crystal & space group & method & remark & result \\
\hline
Zn$_{3}$InAl & P6$_{3}$mc, no. 186 & PET-OMat-S (machine-learned potential) & - & elastic constant C44 8.39 GPa; Poisson's ratio (Hill average) 0.399; longitudinal speed of sound in a polycrystal 3.376 km/s; transverse speed of sound in a polycrystal 1.385 km/s; elastic Debye temperature 177.4 K \\
Ta3Ru & P4/mmm & PET-OMAD-S (machine-learned potential) & - & elastic constant C44 83.48 GPa; Poisson's ratio (Hill average) 0.341; longitudinal speed of sound in a polycrystal 4.436 km/s; transverse speed of sound in a polycrystal 2.182 km/s; elastic Debye temperature 286.4 K \\
ZrInGa2 & I-4m2, tetragonal & MACE-MPA-0 (machine-learned potential) & - & elastic constant C44 50.48 GPa; Poisson's ratio (Hill average) 0.249; longitudinal speed of sound in a polycrystal 4.729 km/s; transverse speed of sound in a polycrystal 2.735 km/s; elastic Debye temperature 337.3 K \\
TiWCu$_{2}$Ge$_{4}$ & P4mm, no. 99 & PET-OMat-S (machine-learned potential) & - & elastic constant C44 70.36 GPa; Poisson's ratio (Hill average) 0.318; longitudinal speed of sound in a polycrystal 4.695 km/s; transverse speed of sound in a polycrystal 2.424 km/s; elastic Debye temperature 327.8 K \\
HgZn5S3Se3 & P3m1 & PET-OMat-S (machine-learned potential) & - & elastic constant C44 23.61 GPa; Poisson's ratio (Hill average) 0.300; longitudinal speed of sound in a polycrystal 4.244 km/s; transverse speed of sound in a polycrystal 2.266 km/s; elastic Debye temperature 265.1 K \\
BaCaMg & I4mm, no. 107 & PET-OMAD-S (machine-learned potential) & - & elastic constant C44 13.86 GPa; Poisson's ratio (Hill average) 0.246; longitudinal speed of sound in a polycrystal 3.201 km/s; transverse speed of sound in a polycrystal 1.858 km/s; elastic Debye temperature 180.3 K \\
LiTiPdAl & F$\bar{4}$3m, no. 216 & BEEF-vdW & - & elastic constant C44 103.3 GPa; Poisson's ratio (Hill average) 0.251; longitudinal speed of sound in a polycrystal 6.157 km/s; transverse speed of sound in a polycrystal 3.548 km/s; elastic Debye temperature 478.9 K \\
CsNa$_{2}$InCl$_{6}$ & R3, no. 146 & PET-OMat-S (machine-learned potential) & - & elastic constant C44 4.56 GPa; Poisson's ratio (Hill average) 0.336; longitudinal speed of sound in a polycrystal 2.772 km/s; transverse speed of sound in a polycrystal 1.376 km/s; elastic Debye temperature 147.4 K \\
CeIrCoO$_{6}$ & P312, no. 149 & MACE-MPA-0 (machine-learned potential) & - & elastic constant C44 41.69 GPa; Poisson's ratio (Hill average) 0.366; longitudinal speed of sound in a polycrystal 5.294 km/s; transverse speed of sound in a polycrystal 2.433 km/s; elastic Debye temperature 353.1 K \\
In$_{2}$GaAsSb$_{2}$ & P$\bar{4}$m2, no. 115 & PBEsol & - & elastic constant C44 31.52 GPa; Poisson's ratio (Hill average) 0.287; Vickers hardness (empirical estimate) 3.686 GPa; longitudinal speed of sound in a polycrystal 3.814 km/s; transverse speed of sound in a polycrystal 2.083 km/s; elastic Debye temperature 221.6 K \\
NiAlSn & F$\bar{4}$3m, no. 216 & HSE06 & - & elastic constant C44 53.88 GPa; Poisson's ratio (Hill average) 0.300; longitudinal speed of sound in a polycrystal 5.346 km/s; transverse speed of sound in a polycrystal 2.856 km/s; elastic Debye temperature 369.6 K \\
MgHgSiGeAs4 & I-4 & PET-OMat-S (machine-learned potential) & - & elastic constant C44 36.49 GPa; highest zone-centre vibration of the computed cell 357.9 cm⁻¹; energy of mixing from MgHgSi2As4 and MgHgGe2As4 in the I-4 structure -0.055 meV/atom; Poisson's ratio (Hill average) 0.287; longitudinal speed of sound in a polycrystal 4.194 km/s; transverse speed of sound in a polycrystal 2.291 km/s \\
WRu$_{4}$Al$_{3}$ & P4/mmm, no. 123 & PET-OMat-S (machine-learned potential) & - & elastic constant C44 112.7 GPa; Poisson's ratio (Hill average) 0.281; longitudinal speed of sound in a polycrystal 6.201 km/s; transverse speed of sound in a polycrystal 3.419 km/s; elastic Debye temperature 471.3 K \\
FrMgI3 & P63/mmc & PET-MAD-S 1.6+D3(BJ) (machine-learned potential) & - & elastic constant C44 3.44 GPa; Poisson's ratio (Hill average) 0.287 \\
La$_{2}$Co$_{2}$I & P$\bar{6}$m2, no. 187 & MACE-MPA-0 (machine-learned potential) & - & elastic constant C44 16.11 GPa; Poisson's ratio (Hill average) 0.339; longitudinal speed of sound in a polycrystal 3.232 km/s; transverse speed of sound in a polycrystal 1.597 km/s; elastic Debye temperature 180.1 K \\
BaGaAs & P3m1, no. 156 & PET-OMAD-S (machine-learned potential) & - & elastic constant C44 33.99 GPa; Poisson's ratio (Hill average) 0.302; longitudinal speed of sound in a polycrystal 3.491 km/s; transverse speed of sound in a polycrystal 1.861 km/s; elastic Debye temperature 205.1 K \\
Nb$_{2}$Zn & I4/mcm, no. 140 & PET-OMat-S (machine-learned potential) & - & elastic constant C44 87.99 GPa; Poisson's ratio (Hill average) 0.311; longitudinal speed of sound in a polycrystal 5.441 km/s; transverse speed of sound in a polycrystal 2.851 km/s; elastic Debye temperature 368.3 K \\
YScAg$_{2}$Ge$_{2}$ & P3m1, no. 156 & SevenNet-l3i5 (machine-learned potential) & - & elastic constant C44 38.35 GPa; Poisson's ratio (Hill average) 0.322; longitudinal speed of sound in a polycrystal 4.434 km/s; transverse speed of sound in a polycrystal 2.271 km/s; elastic Debye temperature 277.7 K \\
Ag$_{2}$CuVTe$_{4}$ & P$\bar{4}$2m, no. 111 & PET-OMAD-S (machine-learned potential) & - & elastic constant C44 9.88 GPa; Poisson's ratio (Hill average) 0.284; longitudinal speed of sound in a polycrystal 2.355 km/s; transverse speed of sound in a polycrystal 1.294 km/s; elastic Debye temperature 139.7 K \\
Ga$_{7}$P$_{2}$As$_{3}$Sb$_{2}$ & R3m, no. 160 & PET-MAD-S 1.6 (machine-learned potential) & - & elastic constant C44 35.34 GPa; Poisson's ratio (Hill average) 0.240; Vickers hardness (empirical estimate) 5.888 GPa; longitudinal speed of sound in a polycrystal 4.732 km/s; transverse speed of sound in a polycrystal 2.767 km/s; elastic Debye temperature 317.9 K \\
Tl3ClBr2 & P-3m1 & MACE-MPA-0 (machine-learned potential) & - & elastic constant C44 10.72 GPa; Poisson's ratio (Hill average) 0.360; longitudinal speed of sound in a polycrystal 2.070 km/s; transverse speed of sound in a polycrystal 0.969 km/s; elastic Debye temperature 97.06 K \\
MgCd$_{2}$Zn$_{2}$Te$_{5}$ & I$\bar{4}$m2, no. 119 & PET-MAD-S 1.6 (machine-learned potential) & - & elastic constant C44 22.77 GPa; Poisson's ratio (Hill average) 0.315; longitudinal speed of sound in a polycrystal 3.476 km/s; transverse speed of sound in a polycrystal 1.806 km/s; elastic Debye temperature 189.4 K \\
TaPtCuAl & F$\bar{4}$3m, no. 216 & r2SCAN & - & elastic constant C44 71.25 GPa; Poisson's ratio (Hill average) 0.413 \\
Ga2AlBAs4 & R3m & PET-MAD-S 1.6 (machine-learned potential) & - & elastic constant C44 46.29 GPa; Poisson's ratio (Hill average) 0.231; Vickers hardness (empirical estimate) 7.566 GPa; longitudinal speed of sound in a polycrystal 5.439 km/s; transverse speed of sound in a polycrystal 3.217 km/s; elastic Debye temperature 388.0 K \\
Ag3NbSe3Te & R3m & PET-OMAD-S (machine-learned potential) & - & elastic constant C44 15.19 GPa; Poisson's ratio (Hill average) 0.291; longitudinal speed of sound in a polycrystal 2.685 km/s; transverse speed of sound in a polycrystal 1.458 km/s; elastic Debye temperature 157.9 K \\
AlFeB$_{2}$O$_{6}$ & R$\bar{3}$, no. 148 & PET-OMat-S (machine-learned potential) & not the ground state & elastic constant C44 84.13 GPa; Poisson's ratio (Hill average) 0.252; longitudinal speed of sound in a polycrystal 9.497 km/s; transverse speed of sound in a polycrystal 5.466 km/s; elastic Debye temperature 878.7 K \\
Hg5S4Se & R3m & PBEsol & - & elastic constant C44 13.17 GPa; Poisson's ratio (Hill average) 0.379; longitudinal speed of sound in a polycrystal 3.191 km/s; transverse speed of sound in a polycrystal 1.408 km/s; elastic Debye temperature 159.7 K \\
Hg$_{2}$Mg$_{4}$SeTe$_{5}$ & P3m1, no. 156 & PBEsol & - & elastic constant C44 9.76 GPa; Poisson's ratio (Hill average) 0.366; longitudinal speed of sound in a polycrystal 3.244 km/s; transverse speed of sound in a polycrystal 1.492 km/s; elastic Debye temperature 156.4 K \\
InGa$_{4}$AlN$_{6}$ & P3m1, no. 156 & PET-OMAD-S (machine-learned potential) & - & elastic constant C44 76.08 GPa; Poisson's ratio (Hill average) 0.274; Vickers hardness (empirical estimate) 13.62 GPa; longitudinal speed of sound in a polycrystal 7.027 km/s; transverse speed of sound in a polycrystal 3.918 km/s; elastic Debye temperature 569.1 K \\
BaSrSn & F$\bar{4}$3m, no. 216 & r2SCAN & - & elastic constant C44 10.46 GPa; Poisson's ratio (Hill average) 0.267; longitudinal speed of sound in a polycrystal 3.189 km/s; transverse speed of sound in a polycrystal 1.799 km/s; elastic Debye temperature 165.7 K \\
La4SnP & P4/mmm & PET-MAD-S 1.6 (machine-learned potential) & - & elastic constant C44 7.07 GPa; Poisson's ratio (Hill average) 0.419; longitudinal speed of sound in a polycrystal 3.310 km/s; transverse speed of sound in a polycrystal 1.237 km/s; elastic Debye temperature 130.7 K \\
MgYAuGa & F$\bar{4}$3m, no. 216 & PBEsol & - & elastic constant C44 40.46 GPa; Drude plasma energy (mean over directions) 5.787 eV; resistivity times mean free path, ρλ (mean over directions) 13.64 10⁻¹⁶ Ω m²; Poisson's ratio (Hill average) 0.339; longitudinal speed of sound in a polycrystal 3.888 km/s; transverse speed of sound in a polycrystal 1.917 km/s \\